AgCu (P4/mmm) by EAM (force field) -> atomic volume 15 Å3/atom
PtAuAg2 (R-3m), -1.2% uniaxial strain along [0001] by BEEF-vdW -> density of states within about 0.2 eV of the Fermi energy 0.344 states/eV per atom, mean Fermi velocity ⟨vF⟩ 9.536 10⁵ m/s
MgYPd (P-62m) by DFT (r2SCAN) -> calculated band gap Eg 0.0 eV
SmMn2Ge2 (I4/mmm) by PBEsol+U -> density of states within about 0.2 eV of the Fermi energy 0.700 states/eV per atom, DOS spin polarization near EF -13.40 %, highest spin magnetic moment among all atomic sites 4.975 Bohr magnetons